Calculated properties

| compound | space group | method | result |
|---|---|---|---|
| rhombohedral Li2MgB4H | R-3m | r²SCAN | ρ_calc 1.84 g/cc; energy above the convex hull of competing phases 118 meV atom⁻¹; cohesion energy 4.17 eV atom⁻¹; electronic density of states at the Fermi level N(EF) 0.19 per eV per atom |
| hexagonal ScTi2W2MoC6 | P63/mmc | r²SCAN | ρ_calc 8.99 g/cc; energy above the convex hull of competing phases 8 meV atom⁻¹; cohesion energy 7.28 eV atom⁻¹; electronic density of states at the Fermi level N(EF) 0.21 per eV per atom |
| triclinic K4TeO5 | P-1 | r²SCAN | ρ_calc 3.63 g/cc; energy above the convex hull of competing phases 5 meV atom⁻¹; cohesion energy 3.58 eV atom⁻¹ |
| rhombohedral KNaTaWO6 | R3m | r²SCAN | ρ_calc 7.14 g/cc; energy above the convex hull of competing phases 17 meV atom⁻¹; cohesion energy 6.09 eV atom⁻¹; electronic density of states at the Fermi level N(EF) 0.15 per eV per atom |
| orthorhombic PbP2N4 | Ama2 | r²SCAN | ρ_calc 6.20 g/cc; cohesion energy 4.53 eV atom⁻¹ |
| Zn5Ga16O2N18 | Cm | r²SCAN | ρ_calc 5.46 g/cc; energy above the convex hull of competing phases 74 meV atom⁻¹; cohesion energy 4.13 eV atom⁻¹ |
| tetragonal intermetallic HfZrGa6 | I4mm | GGA-PBEsol | ρ_calc 8.61 g/cc; energy above the convex hull of competing phases -1 meV atom⁻¹; electronic density of states at the Fermi level N(EF) 0.24 per eV per atom |
| orthorhombic Cu5ZnPt2O8 (copper zinc platinum oxide) | Immm | r2SCAN+U | ρ_calc 8.16 g/cc |